Calculated properties

| formula | symmetry | system | method | remark | result |
|---|---|---|---|---|---|
| a-Ga-Zn-O (cation ratio Ga:Zn = 1:1) | - | Ga atom (bonded to 4 O; 3.52 Å from the defect) at an O vacancy (charge 0; the missing O was bonded to 2 Ga and 1 Zn; nearest metals Ga at 1.4 Å, Zn at 1.8 Å, Ga at 2.0 Å, Zn at 3.1 Å and Zn at 3.2 Å) | LAK on r²SCAN geometries | such values missed their lab check; a learned potential made the glass; the sign means little, as η is near 1 | nuclear quadrupole coupling constant C_Q of ⁷¹Ga 16.4 MHz |
| an O vacancy near the interface of amorphous Al2O3 on SnO(001) | - | 2.8 Å into the SnO from interface 2, at a site bonded to 4 Sn | HISS | one site in one model; shallow levels aren't counted | equilibrium trap charge state with the Fermi level at Ev of SnO 1 e; stable defect charge state at EF = EC of SnO 0.00 e |
| amorphous In-Zn oxide (In:Zn = 1:5) | - | O atom (bonded to 4 Zn; 3.11 Å from the defect) at an O vacancy holding one H (charge +1; as H on metal; the missing O was bonded to 1 In and 3 Zn; nearest metals Zn at 2.0 Å, Zn at 2.2 Å, In at 2.6 Å, Zn at 2.7 Å and Zn at 3.2 Å) | HSE06 on r²SCAN geometries | such values missed their lab check; a learned potential made the glass | ¹⁷O quadrupolar coupling constant C_Q -2.67 MHz |
| 4H-silicon carbide | - | Cl_i, 4H polytype, +1 charge state, defect concentration 1×10²⁰ cm⁻³, free-carrier scattering neglected, directionally averaged | PBEsol (partly with r²SCAN force constants) + T-matrix and Boltzmann transport | the same calculation in r2SCAN missed its lab check on dopants that give free carriers; the defect's scattering is probably a little low | lattice thermal conductivity κL at 300 K with the defect modeled as a massless force-constant perturbation 293 W/mK |
| cleavage of the lateral-edge Si-O bond of SiF-O at a corner of the Si6O9 prism cluster for SiO2, other corners H-terminated, by HF in aqueous solution | - | 3 additional explicit H₂O, etchant at 1 mol L⁻¹, associative reaction path | ωB97M-V/SMD//B3LYP-D4 | this method missed its lab check | ΔE‡_elec(gas) contribution to ΔG‡ (25 °C) 63.5 kJ mol⁻¹; solvation part of ΔG_act (continuum model, T = 25 °C) -67.5 kJ mol⁻¹; vibrational zero-point term in the activation Gibbs energy at T = 25 °C 3.6 kJ mol⁻¹; thermal enthalpy correction to ΔG‡ (excluding ZPE) at 25 °C 2.8 kJ mol⁻¹; −TΔS contribution to ΔG‡ at 25 °C 47.7 kJ mol⁻¹ |
| amorphous HfF4 (a-HfF4) | - | reaction Hf(NMe2)3* + F* + Ga(NMe2)3(g) → Hf(NMe2)4* + GaF(NMe2)2(g) at a top Hf atom (originally bonded to 6 F), 1.39 nm² slab cell | r²SCAN+rVV10 | not checked against measurements; a state may be metastable; one site of one small amorphous model | reaction energy of the ligand's uptake 1.47 eV |
| amorphous SiO2 with 4.1 F/nm² | - | etch step (*O)2SiF2 + F(g) → (*O)SiF3 + *O• (F• breaking the Si-O back bond, from the Si side; once the site has reacted with 1 HF), initial bond lengths at one Si site: Si–F 1.56 and 1.57 Å, Si–O 1.60 and 1.60 Å, cell area 1.45 nm² | r²SCAN+rVV10 | one patch of a glass that a learned potential made; one site of one small amorphous model; the surface is metastable, as it has a lower form | ΔZPE_ads (before reaction) 0.03 eV; zero-point energy correction to the reaction energy, from separated reactants to product 0.02 eV |
| near-interfacial N DB site (backed by one Al and two Ga) with fluorine added to it in the Al2O3/Al0.25Ga0.75N(0001) heterostructure | - | 1.3 Å deep in Al0.25Ga0.75N, interface 2, N-face (000-1) Al0.25Ga0.75N/Al2O3 | DFT-HSE06 | one site in one model; the site was built around H, so may be tight; a lower structure may be missing; the passivant doesn't stay bonded at the defect; the defect moves or rebonds away from this site; not checked against measurements | detachment energy of fluorine as a free atom, with the charge state staying at -1 2.56 eV; binding energy relative to an isolated F atom with the Fermi level at midgap of Al0.25Ga0.75N (positive = bound) 2.56 eV; energy gain on capture of a neutral F atom from vacuum (Fermi level at the Al0.25Ga0.75N conduction-band minimum, positive if exothermic) 4.24 eV |
| bare CoSi2(111), ending in a Si-Co-Si trilayer | - | surface Si atom (bonded to 3 Co, and to O of the adsorbate; 0.3 Å above the adsorbate-free surface's top heavy atom) beside intact adsorbed RuO4, coverage 0.91 per nm² | r²SCAN ΔSCF on r²SCAN+rVV10 geometries | its lab check passed, but had no case like this; partly dissociated, with a bond stretched by over 18%; may be in another magnetic state; at best metastable, as a reacted form is lower; a bond of the surface opens | BE(Si 2p3/2) relative to the Fermi edge with single-line experimental calibration 98.90 eV; ΔBE(Si 2p3/2) vs. the substrate peak -0.49 eV; initial-state Si 2p3/2 chemical shift referenced to the substrate signal 0.02 eV; core-hole screening contribution to the Si 2p3/2 BE shift relative to the substrate signal -0.51 eV |
| monoclinic hafnium oxide | P21/c | Ag_Hf, charge 0, spin 1/2, about C1 symmetry, nucleus: Hf with 7 O at 2.07 to 2.16 Å, 2.07 Å from the atom with the most spin | DFT-HSE06 | the isotropic part lacks core polarization | isotropic component of the ¹⁷⁷Hf hyperfine tensor -23.8 MHz; dipolar ¹⁷⁷Hf hyperfine coupling constant T (A∥ = a_iso + 2T) 0.65 MHz |
| SiO2 on (11-20) 4H-SiC | - | C atom (bonded to 1 H at 1.09 Å and 3 Si at 1.86 Å; bonded to the added H; 2.2 Å into the 4H-SiC from the interface) at a Si vacancy with added 2 H (charge -2; 2.2 Å into the 4H-SiC from the interface) in a stack | r²SCAN ΔSCF on HSE06 geometries | atoms' shifts narrowly missed their lab check; one small model of the interface | C 1s BE shift vs. the same atom without the defect -1.14 eV |
| amorphous In-Ga-Zn-O (In:Ga:Zn = 1:3:6) | - | O atom (of a hydroxyl; neighbours Zn at 1.98 Å (which has 4 O), Zn at 2.15 Å (5 O), In at 2.33 Å (6 O); H at 0.983 Å; 0.98 Å from the defect) at interstitial H (charge +1; as a hydroxyl; nearest metals Zn at 2.4 Å, Zn at 2.4 Å, Zn at 2.5 Å, In at 2.8 Å and Ga at 2.8 Å), 1 eV broadening, energies calibrated against the measured ZnO peak | r²SCAN with half a core hole | such values missed their lab check; a learned potential made the glass; includes a lasting rearrangement of the glass | X-ray absorption onset E_onset at the O K edge (0.25 Mb criterion) 533.71 eV; centroid energy of the O K-edge absorption spectrum between 528 and 548 eV 539.90 eV; oxygen K-edge absorption peak energy (1st of 2 peaks) 535.6 eV; absorption peak position E_peak at the O K edge (peak 2 of 2) 539.5 eV |
| a-In-Zn-O (cation ratio In:Zn = 5:1) | - | O atom (bonded to 3 In; 3.81 Å from the defect) at an O vacancy with one H 4.1 Å away (charge +1; as H on metal; the missing O was bonded to 4 In; the metals nearest to the vacant site are In at 2.2 Å, In at 2.3 Å, In at 2.5 Å, In at 2.7 Å and Zn at 2.9 Å) | HSE06 on r²SCAN geometries | such values missed their lab check; a learned potential made the glass | ¹⁷O quadrupolar coupling constant C_Q 5.74 MHz |
| amorphous Si3N4 functionalized with NH2 (4.3/nm²) and NH (4.3/nm²) | - | etch step (*N)3Si(OH) + H2O(g) → (*N)2Si(OH)2 + *NH (H2O breaking the Si-N back bond), Si site, starting coordination 1 O (1.65 Å) + 3 N (1.73, 1.78, 1.79 Å), rupture of the 1.79 Å bond, lateral cell area 1.16 nm² | r²SCAN+rVV10 | its edge-sharing tetrahedra may be unusually reactive; one patch of a glass that a learned potential made; one site of one small amorphous model; the surface is metastable, as it has a lower form | length of the newly formed Si–O bond in the product 1.65 Å; length of the newly formed N–H bond in the product 1.01 Å |
| Al1 N1 Ti2 | P63/mmc | vacancy-mediated migration of lanthanum, substitutional on the Al site, paired with V_Al | DFT-r2SCAN | - | local magnetic moment on La in the transition state 0 μB; saddle-point relaxation volume 12.0 Å^3; d_min(La-Ti) at the TS 2.72 Å; d_min(La-Al) at the TS 2.81 Å |
| amorphous In-Ga-Zn-O (In:Ga:Zn = 4:1:1) | - | 48 In atoms, melt-quench model no. 6, without defects | DFT-r2SCAN | such values missed their lab check, which had only other elements; a learned potential made the glass | mean abs(C_Q) of In-115 over all sites 213 MHz; magnitude of the ¹¹⁵In quadrupole coupling constant C_Q averaged over the 18 atoms with 5 O nearest neighbors 254 MHz; magnitude of the ¹¹⁵In quadrupole coupling constant C_Q averaged over the 27 atoms with 6 O nearest neighbors 183 MHz |
| interstitial Cu atom in a-SiC:H with 42% H | - | +1 charge state, average over supercells | DFT-r2SCAN | the glass is a bond-switching model | E_strain of the glass (transition state of migration) 1.53 eV |
| otherwise adsorbate-free GaN(10-10) surface | - | reaction N2H4(g) + Cl* → N2H3* + HCl(g) (exchange with a surface group; the molecule's H atom bonds to the surface group's Cl atom, and the rest of the molecule stays on the surface) at a surface Ga atom, neighbouring N atom carrying H, lateral cell area 1.32 nm² | rev-vdW-DF2//r²SCAN+rVV10 | not checked against measurements; a lower path may exist; the products lie above the transition state; the saddle covers only part of the step; the saddle may be that of another motion | activation barrier relative to the adsorbed state 1.67 eV; transition-state energy relative to the separated reactants -0.51 eV; maximum uphill energy along the full pathway through desorption, from any state to any later one 2.56 eV |
| wurtzite aluminum nitride | - | V_N-Si_Al associate, total spin moment of 0 μB in the -2 charge state and 1 μB in the -3 charge state | DFT-HSE06 | one charge is never the lowest (negative U); such values missed their lab check | reorganization energy in charge state -2, from the optimized geometry of charge state -3 1.06 eV; reorganization energy in charge state -3, from the optimized geometry of charge state -2 1.11 eV |
| surface reaction SiF4* → SiF3* + F* over IrSi(011), Si-terminated, axes b < a < c, with a preadsorbed Cl density of 5.1 per nm² | - | slab cell with a surface area of 1.57 nm² | rev-vdW-DF2 | the layer rearranges into a higher form than its reference, and a lower one may exist | d(F–Si) at the transition state for the bond being cleaved 1.75 Å; magnitude of the imaginary frequency at the transition state in the rigid-slab approximation 132 cm^-1; net adsorbate charge at the transition state from Bader analysis -0.30 e; zero-point energy correction to the forward activation energy -0.02 eV |
| gas-phase dissociative ionization e⁻ + La(vinyl)3 → La(vinyl)2⁺ + C2H3 + 2 e⁻ | - | - | r²SCAN-D4//ωB97X-D3(BJ) | not checked against measurements | reaction threshold energy from thermochemistry at 0 K 7.89 eV |
| Ge(110), with one H on each top Ge atom | - | etch step (*Ge)(*GeH)2GeF + HF(g) + H2O(g) → (*GeH)2GeF2 + *GeH + H2O(g) (HF breaking the Ge-Ge back bond, with H2O as the proton's relay), 1.36 nm² cell | HSE06-D3(BJ)//r²SCAN+rVV10 with a ωB97M-V cluster correction | not checked against measurements | energy change on co-adsorbing the two unreacted molecules (negative means bound) -0.84 eV; ΣE(isolated products) − ΣE(isolated reactants) -0.02 eV; energy of reaction from infinitely separated reactants to surface-bound products prior to desorption -0.09 eV; desorption energy of the gas-phase product 0.07 eV |
| H interstitial in amorphous SnO2 | - | mean value over the sites | HSE06 (relaxed in HSE06) + transition-state theory with r²SCAN prefactors | a learned potential made the glass; not checked against measurements | log10 proton-transfer rate constant (s⁻¹) at 100 °C, O–H···O → O···H–O, lowest-barrier hop, q = +1 5.3; log10 proton-transfer rate constant (s⁻¹) at 250 °C, O–H···O → O···H–O, lowest-barrier hop, q = +1 7.4; log10 proton-transfer rate constant (s⁻¹) at 400 °C, O–H···O → O···H–O, lowest-barrier hop, q = +1 8.6 |
| Si3N4 on polar GaN surfaces | - | Ga atom (bonded to 4 N at 1.85 to 1.99 Å; 2.5 Å from the defect's centre; 1.6 Å into the GaN from the interface at the N face (000-1) of GaN) at a Si dangling bond (backed by three N) (charge +1; 0.6 Å into the amorphous Si3N4 from the interface at the N face (000-1) of GaN) in a stack | HSE06 ΔSCF | atoms' shifts narrowly missed their lab check; one small model of the interface | Ga 2p BE shift vs. the same atom without the defect 0.92 eV |